LiMnF4 (P21/c) by r2SCAN+rVV10 => calculated band gap 1.42 eV
GaPd7As2 (I4/mmm, No. 139) by DFT-HSE06 (remark: doubtful: it includes the strain energy of another functional's geometry) => formation energy per atom -0.61 eV atom⁻¹